Compound; Symmetry; System; Method; Remark; Result
VCr7(100) surface; I4/mmm; 10.0 Å film; GGA-PBEsol; -; surface energy 3.55 J/m²
Cu2PtNiAl4; P4/mmm; -; HSE; -; volume 13.1 Å³ per atom
MgScHf; P4/nmm; (100) surface, 6.3 Å film; GGA-PBEsol; -; surface energy 1.45 J/m²
YbAl2; Fd-3m; neutral oxygen interstitial (O(i)), 24-atom cell, Yb-rich; optB86b-vdW; doubtful: it includes the strain energy of another functional's geometry; formation energy -4.31 eV
YSeF(10-10) surface; P63/mmc; 3.5 Å film; HISS+SOC; doubtful: it includes the strain energy of another functional's geometry; surface energy 0.61 J/m²
Sc4SnN2S; P-6m2; neutral N vacancy, 32-atom cell, from the pure elements; SCAN; doubtful: it includes the strain energy of another functional's geometry; formation energy 5.12 eV
Sc12FeAl3; P4/mmm; Zr substituting for Sc (site 2 of 5), 1 in 24; LDA; doubtful: it includes the strain energy of another functional's geometry; substitution energy -0.07 eV
InSbSe3; -; neutral selenium vacancy (V(Se)) (next to 3 In and 3 Sb) in a sheet, 20-atom cell; LDA; -; electron affinity 4.95 eV
ZrW2MoN2; P4mm; (110) surface, 6.4 Å film; rev-vdW-DF2; -; density of states within about 0.2 eV of the Fermi level 0.697 states/eV per atom
Mg5Sb(100) surface; Cmmm; 11.1 Å film; MACE-MPA-0 (machine-learned potential); -; surface energy 0.54 J/m²
NiAuIn2(11-20) surface; P-3m1; 8.3 Å film; r²SCAN; -; surface energy 0.95 J/m²
WAl4; P1; -; HSE; -; density of states within about 0.4 eV of the Fermi level 0.251 states/eV per atom
palladinite (PdO); -; nitrogen substituting for oxygen (N(O)), 1 in 16; SevenNet-l3i5 (machine-learned potential); -; substitution energy 2.53 eV
V6WGe; Amm2; neutral germanium-on-vanadium antisite defect (Ge(V)) (site 3 of 4), 32-atom cell; HISS; -; density of states within about 0.4 eV of the Fermi level 0.606 states/eV per atom
MgAg12Sn3; P4/mmm; neutral silver vacancy (V(Ag)) (site 1 of 5), 32-atom cell; r2SCAN-L; -; density of states within about 0.4 eV of the Fermi level 0.332 states/eV per atom
HfLiAu3Hg; Cm; -; HSE; -; volume 18.3 Å³ per atom